Computed values

MgHgZnS3 [Imm2], (010) surface, 8.0 Å film by DFT (LDA) → electron affinity 4.57 eV
(10-10) rhombohedral K2MnGeF6 surface [R-3, rhombohedral], film thickness 3.5 Å by hybrid DFT (HSE06) → electron affinity 1.44 eV
SnGe2 [Imma], (001) surface, 6.0 Å film, hydrogen-capped by DFT (r2SCAN) → electron affinity 3.61 eV
(010) orthorhombic HgZnS2 surface [Pmc2_1, orthorhombic], film thickness 20.7 Å by DFT (r2SCAN) → electron affinity 4.70 eV
In4AlP4Sb [I-4m2], (100) surface, 8.4 Å film by DFT-PBEsol → electron affinity 4.04 eV
(110) tetragonal lithia surface [P4_2/mnm, tetragonal], film thickness 9.1 Å by DFT (LDA) → electron affinity 1.33 eV
(010) monoclinic Ba2GeO2Te2 surface [P2_1/m, monoclinic], film thickness 6.4 Å by hybrid DFT (HSE06) → electron affinity 2.68 eV
(11-20) rhombohedral RbNaHg2Br6 surface [R-3, rhombohedral], film thickness 10.7 Å by DFT-PBEsol (remark: doubtful: the cells may differ in a second way, such as a distortion that only some of them made, so their differences needn't come from the stated change) → electron affinity 4.08 eV
(11-20) hexagonal NaBC surface [P6_3/mmc, hexagonal], film thickness 4.2 Å by r2SCAN+D3(BJ)-ATM → electron affinity 2.52 eV
(10-10) hexagonal GdPdSb surface [P6_3mc, hexagonal], film thickness 7.9 Å by DFT (r2SCAN) → electron affinity 4.38 eV
W2S3Te [P2/m], sheet, 1 layer by HISS (remark: doubtful) → electron affinity 3.10 eV
barium copper sulfide fluoride, (100) thin film, ~8 Å thick, outermost F replaced by Br by hybrid DFT (HSE06) → electron affinity 2.78 eV